Q: What does PBEsol0+SOC give for CaSrBa2Se4 (Cmmm)?
A: The theoretical bandgap energy is 3.2 eV.

Task: estimate the M08-SO result for AuGaTe2 (P1) (-1% biaxial strain in the (001) plane).
Answer: theoretical bandgap energy 2.5 eV

Q: What does r²SCAN give for Zn2TaSb (I-4m2)?
A: The theoretical bandgap energy is 0.0 eV.

Q: What does r2SCAN+SOC give for HgMg2SSe2 (P3m1)?
A: The theoretical bandgap energy is 1.0 eV.

Task: estimate the r²SCAN result for K3HCl2 (P-3m1) ([11-20] axis strained by +1.5%, remaining dimensions unchanged).
Answer: theoretical bandgap energy 4.1 eV

Task: estimate the HSE06 result for CdInGaSe2Te2 (C2) (-2.4% uniaxial strain along [001]).
Answer: theoretical bandgap energy 1.7 eV

Q: What does LAK give for Sn5SSe3Te (R3m) (uniaxial strain ∥ [0001]: +1.5%)?
A: The theoretical bandgap energy is 0.3 eV.

Task: estimate the PBEsol result for GaInSc2N4 (P2/m).
Answer: theoretical bandgap energy 1.5 eV

Q: What does r²SCAN give for Pd2HfMg (Fm-3m) ((111) biaxial strain, ε∥ = +3%, ε⊥ = 0)?
A: The theoretical bandgap energy is 0.0 eV.

Q: What does LDA give for Ti3S4Se2 (P3m1) (on the lattice of Hf3S4Se2) (remark: doubtful: the gap is so narrow that the bands may be crossed or inverted)?
A: The theoretical bandgap energy is 0.1 eV.

Task: estimate the LDA result for Au3Si (P63/mmc).
Answer: theoretical bandgap energy 0.0 eV

Q: What does TASK give for Rh4Zr4AsP3 (P-43m)?
A: The theoretical bandgap energy is 1.7 eV.

Task: estimate the r2SCAN+D4 result for B1 GaN ((110) biaxial strain, ε = +1.5%).
Answer: theoretical bandgap energy 0.9 eV
Experimentally, unstrained GaN (2H, P63mc) has a band gap of 3.4 eV.

Task: estimate the HSE06 result for RhAsSe (Pca21).
Answer: theoretical bandgap energy 1.4 eV

Q: What does PBEsol give for GaSrPO (P3m1)?
A: The theoretical bandgap energy is 1.7 eV.

Task: estimate the r2SCAN+D3(BJ) result for Pt2TiZrSi2 (P-4m2).
Answer: theoretical bandgap energy 1.2 eV